Compound & Case & Functional & Si-Sn Wiberg bond order (bond to the leaving group) & Intrinsic atomic orbital charge on the central Si [e] & Intrinsic atomic orbital charge on the leaving Sn [e] \\
\hline
second intermediate in the aqueous oxidation of the Si-Sn bond of SiH2(OH)-SnH3 (a cluster model of SiGeSn) by H2O2 & 3 further explicit waters, etchant at 1 mol/L, multistep oxidation; at this point: adduct & ωB97M-V/SMD//B3LYP-D4 & 0.94 & 0.74 & 0.49 \\